First-principles data

DFT (LDA) gives CaPb2Bi2 (P-3m1) an elastic constant C11 of 42.39 GPa, an elastic constant C12 of 46.66 GPa, an elastic constant C13 of 34.23 GPa, an elastic constant C33 of 48.31 GPa and an elastic constant C44 of 2.87 GPa. DFT-PBEsol predicts that HfSiC2 (R3m) (-0.5% biaxial strain in the (0001) plane) has an elastic constant C11 of 300.2 GPa, an elastic constant C12 of 103.1 GPa, an elastic constant C13 of 101.1 GPa, an elastic constant C33 of 381.8 GPa and an elastic constant C44 of -22.23 GPa. PET-OMAD-S (machine-learned potential) predicts that InAl2P2N (I-4m2) has an elastic constant C11 of 167.1 GPa, an elastic constant C12 of 62.98 GPa, an elastic constant C13 of 81.88 GPa, an elastic constant C33 of 100.6 GPa and an elastic constant C44 of -18.34 GPa. DFT-PBEsol gives PdCu2Sn (P-6m2) (remark: doubtful: the cell is unstable against strain in DFT) an elastic constant C11 of 107.3 GPa, an elastic constant C12 of 150.2 GPa, an elastic constant C13 of 92.62 GPa, an elastic constant C33 of 167.6 GPa and an elastic constant C44 of 28.35 GPa. DFT-r2SCAN predicts that HfTaC (P3m1) (remark: doubtful: the cell is unstable against strain in DFT) has an elastic constant C11 of 414.2 GPa, an elastic constant C12 of 100.7 GPa, an elastic constant C13 of 91.26 GPa, an elastic constant C33 of 420.9 GPa and an elastic constant C44 of -24.91 GPa. MACE-MPA-0 (machine-learned potential) gives TaRuCN (P3m1) an elastic constant C11 of 214.7 GPa, an elastic constant C12 of 67.11 GPa, an elastic constant C13 of 69.29 GPa, an elastic constant C33 of 211.8 GPa and an elastic constant C44 of -167.1 GPa. DFT-PBEsol gives TiAgIn2 (P3m1) (remark: doubtful: the cell is unstable against strain in DFT) an elastic constant C11 of 100.3 GPa, an elastic constant C12 of 73.45 GPa, an elastic constant C13 of 54.45 GPa, an elastic constant C33 of 117.0 GPa and an elastic constant C44 of -61.93 GPa. DFT-PBE gives rocksalt lutetium monosulfide (Fm-3m) an elastic constant C11 of 264.1 GPa, an elastic constant C12 of 24.85 GPa, an elastic constant C44 of 20.14 GPa, a Poisson's ratio (Hill average) of 0.312, a longitudinal speed of sound in a polycrystal of 4.313 km/s and a transverse speed of sound in a polycrystal of 2.256 km/s. DFT-r2SCAN predicts that silver sulphide (Ag2S) (Pn-3m) has an elastic constant C11 of 48.27 GPa, an elastic constant C12 of 50.96 GPa and an elastic constant C44 of -1.22 GPa. PET-MAD-S 1.6 (machine-learned potential) gives Li2SiN2 (I4/mmm) an elastic constant C11 of 63.94 GPa, an elastic constant C12 of 19.04 GPa, an elastic constant C13 of 35.04 GPa, an elastic constant C33 of 149.9 GPa and an elastic constant C44 of -3.17 GPa. MACE-MPA-0 (machine-learned potential) predicts that LaAl6 (Pm-3m) (remark: doubtful: the cell is unstable against strain in DFT) has an elastic constant C11 of 57.98 GPa, an elastic constant C12 of 25.33 GPa and an elastic constant C44 of -35.21 GPa. PET-OMat-S (machine-learned potential) gives TaRhW2 (P4/mmm) (remark: doubtful: the cell is unstable against strain in DFT) an elastic constant C11 of 220.3 GPa, an elastic constant C12 of 346.0 GPa, an elastic constant C13 of 208.4 GPa, an elastic constant C33 of 268.2 GPa and an elastic constant C44 of 72.22 GPa. DFT (LDA) gives GaCuS2 (P3m1) (remark: doubtful: the cell is unstable against strain in DFT) an elastic constant C11 of 127.0 GPa, an elastic constant C12 of 99.91 GPa, an elastic constant C13 of 75.53 GPa, an elastic constant C33 of 210.1 GPa and an elastic constant C44 of 12.29 GPa. PET-OMat-S (machine-learned potential) predicts that ZrWSi2 (P-6m2) has an elastic constant C11 of 183.8 GPa, an elastic constant C12 of 192.4 GPa, an elastic constant C13 of 99.52 GPa, an elastic constant C33 of 191.3 GPa and an elastic constant C44 of 107.5 GPa. DFT-PBEsol predicts that MoWAl6 (P4/mmm) (remark: doubtful: the cell is unstable against strain in DFT) has an elastic constant C11 of 163.2 GPa, an elastic constant C12 of 186.4 GPa, an elastic constant C13 of 93.33 GPa, an elastic constant C33 of 268.9 GPa and an elastic constant C44 of 94.49 GPa. SevenNet-0 (machine-learned potential) gives MoAl3 (Pm-3m) (remark: doubtful: the cell is unstable against strain in DFT) an elastic constant C11 of 107.5 GPa, an elastic constant C12 of 102.5 GPa and an elastic constant C44 of -14.30 GPa. DFT-PBEsol gives NaNCO (R3m) an elastic constant C11 of 35.12 GPa, an elastic constant C12 of 13.10 GPa, an elastic constant C13 of 20.39 GPa, an elastic constant C33 of 90.74 GPa and an elastic constant C44 of 0.52 GPa. DFT-PBEsol predicts that VWCO (R3m) (remark: doubtful: the cell is unstable against strain in DFT) has an elastic constant C11 of 253.3 GPa, an elastic constant C12 of 228.1 GPa, an elastic constant C13 of 88.63 GPa, an elastic constant C33 of 130.8 GPa and an elastic constant C44 of -122.4 GPa. DFT-PBEsol predicts that β-sodium azide (3 GPa) has an elastic constant C11 of 47.61 GPa, an elastic constant C12 of 26.14 GPa, an elastic constant C13 of 35.75 GPa, an elastic constant C33 of 132.7 GPa and an elastic constant C44 of -17.08 GPa. SevenNet-l3i5 (machine-learned potential) gives CuWMoAl (F-43m) an elastic constant C11 of 179.4 GPa, an elastic constant C12 of 180.3 GPa and an elastic constant C44 of 61.25 GPa. DFT-PBEsol gives PbZn2S2Se (I-4m2) (remark: doubtful: the cell is unstable against strain in DFT) an elastic constant C11 of 83.52 GPa, an elastic constant C12 of 30.19 GPa, an elastic constant C13 of 51.38 GPa, an elastic constant C33 of 89.26 GPa and an elastic constant C44 of -71.74 GPa. MACE-MPA-0 (machine-learned potential) gives HfMoN (P3m1) an elastic constant C11 of 338.4 GPa, an elastic constant C12 of 147.7 GPa, an elastic constant C13 of 170.1 GPa, an elastic constant C33 of 363.8 GPa and an elastic constant C44 of -20.45 GPa. PET-OMat-S (machine-learned potential) gives NbV (Pm-3m) an elastic constant C11 of 201.5 GPa, an elastic constant C12 of 142.7 GPa and an elastic constant C44 of -26.73 GPa. DFT-PBEsol gives Ti4V2CN (P-3m1) (remark: doubtful: the cell is unstable against strain in DFT) an elastic constant C11 of 142.1 GPa, an elastic constant C12 of 309.7 GPa, an elastic constant C13 of 83.13 GPa, an elastic constant C33 of 300.1 GPa and an elastic constant C44 of -6.23 GPa.